First-principles data

free-standing α-PbO2-type (Pbcn) TiO2(001) slab with 6 cation layers, Miller indices referred to a 4.5 × 5.5 × 4.9 Å cell, 2×1 surface cell, 5 H2O adsorbed per 50 Å² cell on each surface
functional: PBEsol on r²SCAN+rVV10 geometries
remark: not checked against measurements; some molecules are loosely bound and turn easily; sensitive to the arrangement of H
magnitude of the difference between its faces' vacuum levels: 0.01 eV

gas-phase ligand exchange Ir(hfac)(CO)2 + Al(CH3)3 → Ir(CH3)(CO)2 + Al(hfac)(CH3)2, hfac: hexafluoroacetylacetonate
functional: transition-state theory with Eckart tunneling on ωB97M-V//ωB97X-D3(BJ)
remark: not checked against measurements; overstated, as the saddle lies below the reactants; the pair may be trapped as a complex
log10 of the rate constant in cm³ molecule⁻¹ s⁻¹ (100 °C, high-pressure limit): -17.0
log10 of the rate constant in cm³ molecule⁻¹ s⁻¹ (200 °C, high-pressure limit): -16.8
log10 of the rate constant in cm³ molecule⁻¹ s⁻¹ (300 °C, high-pressure limit): -16.5
log10 of the rate constant in cm³ molecule⁻¹ s⁻¹ (400 °C, high-pressure limit): -16.3

intermediate in the aqueous cleavage of the Ge-O bond of Ge(GeH3)2(OH)-OGeH3 (a cluster model of germanium's native oxide) by HF2⁻, 3 further explicit waters, etchant at 1 mol/L, associative path; at this point: adduct
functional: ωB97M-V/SMD//B3LYP-D4
Ge-O Wiberg bond order (bond to the leaving group): 0.44
intrinsic atomic orbital charge on the central Ge: 0.92 e
intrinsic atomic orbital charge on the leaving O: -0.82 e
Ge-F Wiberg bond order (new bond): 0.31

zircon-type HfSiO4, v_Hf-P_Si, charge 0, spin 1/2, about C1 symmetry, nucleus: P with 4 O at 1.50 to 1.56 Å, part of the defect, 4.4 Å from the atom with the most spin
functional: PBEsol on HSE06 geometries
remark: this charge is never the stable one
net spin on the atom (in its Voronoi cell): 0.000 electrons

hydroxyl-covered (0001) face of alpha-Al2O3 with 15.3 bridged OH groups/nm², band of the O-H stretch of weakly hydrogen-bonded OH bonded to two Al (one mode per cell) at the reacting site after the step O-SiMe3* + TiCl4 → O-TiCl3* + SiMe3Cl (earlier: SiMe3(NMe2) binds at O-H and loses NMe2 as HNMe2), simulation cell of 1.4 nm²
functional: PBEsol
remark: not checked against measurements; the product may have lower forms
infrared intensity (per cell, field normal to the surface): 86 km/mol

α-cristobalite SiO2(101) with a surface NH2 density of 4.9 nm⁻², etch step (*O)3Si(NH2) + H2O(g) → (*O)3Si(OH) + NH3(g) (H2O replacing NH2), in-plane cell area of 1.63 nm²
functional: r²SCAN+rVV10
remark: the surface is metastable, as it has a lower form
highest occupied level of the slab (before the step, relative to vacuum): -5.93 eV
lowest unoccupied level of the slab (before the step, relative to vacuum): -0.50 eV
highest occupied level of the slab (after the step, with any gaseous product gone, relative to vacuum): -5.76 eV
lowest unoccupied level of the slab (after the step, with any gaseous product gone, relative to vacuum): -0.65 eV

MoP in P-6m2, B trapped at a vacancy of P, B next to 6 Mo, including the vacancy's formation, B taken from α-rhombohedral B, removed P referred to the pure element
functional: PBEsol on rescaled r²SCAN geometries
remark: not checked against measurements
solution energy (without zero-point energy): 1.21 eV

4H-SiC, Ga_Si-Be_Si, ground-state configuration in each charge state
functional: HSE06
remark: the spin is unsure; not checked against measurements
relaxation volume (charge 0): 3.5 Å³
slope of the formation energy with tensile biaxial strain in the (001) plane (charge 0): -4 meV/%
slope of the formation energy with tensile strain under uniaxial stress along [100] (charge 0, minimum over orientations): -45 meV/%
slope of the formation energy with tensile strain under uniaxial stress along [100] (charge 0, maximum over orientations): 77 meV/%

bare TiN(100), one impact of a neutral 15 eV Ar atom, incident along the normal, aimed at a point 0.1 Å from the highest atom, which is N, on a line that passes 0.10 Å from N at the top and 0.10 Å from Ti 2.2 Å below the top, slab at 0 K
functional: r²SCAN molecular dynamics
remark: one trajectory, not a mean
greatest depth of the Ar (below the host's highest atom, negative above it): -1.02 Å
closest approach of the projectile to any N atom: 1.77 Å
closest approach of the projectile to any Ti atom: 2.39 Å
greatest recoil energy of any of the slab's Ti atoms: 3.40 eV
greatest recoil energy of any of the slab's N atoms: 3.30 eV

a-InGaO (In:Ga = 2:1), In atom (with a share of the trapped electrons; neighbours O at 2.17, 2.23, 2.31 and 2.34 Å; nearest metal Ga at 2.76 Å; 1.94 Å from the defect) at an O vacancy holding one H (charge -1; as H on metal; the missing O was bonded to 1 In and 2 Ga; nearest metals Ga at 1.7 Å, Ga at 1.9 Å, In at 1.9 Å, In at 3.2 Å and In at 3.3 Å)
functional: r2SCAN
remark: not checked against measurements; a learned potential made the glass; it may ionize in a larger cell; metals trap two of the electrons, and in HSE06 such forms are almost never as stable as charge +1; without the cell's charged background, about 0.2 eV higher per unit of positive charge; with the core hole its sign may differ
initial-state In 1s binding-energy shift (relative to its element's mean in the defect-free film): 0.36 eV
initial-state In 1s binding-energy shift (relative to the same atom without the defect): 0.00 eV

InAlP2 (indium aluminum phosphide) in P-4m2, vanadium-for-Al substitution, under the most favourable growth conditions for the dopant, Δμ_V = -1.72 eV and Δμ_Al = -1.37 eV relative to the elemental phases
functional: r²SCAN with HSE06 band edges
remark: not checked against measurements
formation energy with Fermi level at valence band top (charge +2): 1.24 eV
formation energy with Fermi level at valence band top (charge +1): 1.08 eV
formation energy with Fermi level at valence band top (charge 0): 1.38 eV
formation energy with Fermi level at valence band top (charge -1): 3.09 eV
formation energy with Fermi level at valence band top (charge -2): 5.84 eV
formation energy with Fermi level in mid gap: 1.38 eV

Ru(acac)3(ads) → Ru(acac)2(ads) + acac(ads) on CH3-precovered Ru(0001) (5.0 CH3/nm²), 1.59 nm² cell, acac: acetylacetonate
functional: harmonic transition-state theory on RPBE//rev-vdW-DF2
remark: the barrier may be too high, as the path starts above the reactants' lowest state; a lower path may have been missed; may be too fast, as any rise to the separated fragments isn't counted; the reactant is unbound in this method, so this means little
log10 of the forward rate constant in s⁻¹ (200 °C): -5.5
log10 of the forward rate constant in s⁻¹ (300 °C): -1.9
log10 of the forward rate constant in s⁻¹ (400 °C): 0.6

cubic Y2O3 in Ia-3, Zn_Y defect, charge 0, spin 1/2, on the Y site with 6 O at a mean 2.28 Å, about C1 symmetry, nucleus: O with 1 Zn at 2.21 Å and 3 Y at 2.29 to 2.33 Å, 2.95 Å from the atom with the most spin
functional: HSE06
remark: a lower, rearranged state exists
net p spin on the atom (in its PAW sphere): 0.040 electrons

clean GaP(110) surface, reaction Bi(CH3)3(g) → Bi(CH3)2* + CH3* (dissociative adsorption; Bi(CH3)2 goes to the P atom and CH3 to the Ga atom) at two bonded surface atoms (bare Ga and bare P), simulation cell of area 1.25 nm²
functional: r²SCAN+rVV10
length of the new Bi-P bond in the product: 2.65 Å
length of the new C-Ga bond in the product: 1.97 Å

RhCl on Al/Rh-terminated RhAl(110) with 6.9 preadsorbed Al(CH3) per nm², A = 1.01 nm²
functional: rev-vdW-DF2
remark: this method missed its lab check on clean surfaces; an adsorbed state may be short-lived
formation energy (against Rh(s), HCl(g) and H2(g)): -2.08 eV
change in adsorption energy from the clean surface (positive if weaker): -1.93 eV

Si(OH)3(OC(O)(CH3)) + HF → CH3COOH + SiF(OH)3 (in water), 1 M undissociated species in pure water, implicit solvent only
functional: r²SCAN-D4/SMD//B3LYP-D4
remark: checked against only a few measurements; the continuum hydrates HF too weakly
Gibbs energy of reaction at 25 °C: -60.9 kJ/mol